First-principles data

optB88-vdW predicts that MoSeTe in P-3m1 has a calculated minimum vertical band gap of 1.218 eV.

B3LYP gives Al$_3$As$_2$Sb in Imm2, orthorhombic a calculated minimum vertical band gap of 2.552 eV.

GLLB-SC gives an atomically thin sheet of Mg$_2$Br$_3$Cl a calculated minimum vertical band gap of 6.723 eV.

HSE06@PBE gives Ga$_4$AlP$_5$ in Imm2, orthorhombic (ε$_{biax}$ = -1.5% in the (010) plane) a calculated minimum vertical band gap of 2.190 eV.